Computed values

Compound & Functional & Remark & log10(k$_1$/s⁻¹), forward step, T = 200 °C & log10(k$_1$/s⁻¹), forward step, T = 300 °C & log10(k$_1$/s⁻¹), forward step, T = 400 °C & log10 of the backward rate constant in site⁻¹ s⁻¹ at 300 °C and unit coverages \\
\hline
CC(C)CHCHCC* → CCHCHC(C)C* + C* on Ru(10-15) & harmonic transition-state theory on optB88-vdW//rev-vdW-DF2 & the same calculation in rev-vdW-DF2 missed its lab check on barriers & -3.8 & -0.8 & 1.3 & 1.5 \\